Simulation summary

When an isolated pair of neutral La and Pb atoms (lowest electronic state found) is calculated with scalar-relativistic r²SCAN, the energy separation of the two lowest-lying electronic configurations found at an internuclear distance of 1 Å is 0.12 eV, the energy separation of the two lowest-lying electronic configurations found at an internuclear distance of 1.1 Å is 0.44 eV, the energy separation of the two lowest-lying electronic configurations found at an internuclear distance of 1.2 Å is 0.04 eV, the energy separation of the two lowest-lying electronic configurations found at an internuclear distance of 1.3 Å is 0.57 eV, the energy separation of the two lowest-lying electronic configurations found at an internuclear distance of 1.4 Å is 0.71 eV and the energy separation of the two lowest-lying electronic configurations found at an internuclear distance of 1.5 Å is 0.62 eV.

We ran scalar-relativistic r²SCAN on a neutral Re atom interacting with a neutral Ir atom in vacuum (lowest-energy electronic state found) and found that its energy separation of the two lowest-lying electronic configurations found at an internuclear distance of 1.6 Å is 0.05 eV, its energy separation of the two lowest-lying electronic configurations found at an internuclear distance of 1.8 Å is 0.02 eV and its energy separation of the two lowest-lying electronic configurations found at an internuclear distance of 2 Å is 0.43 eV.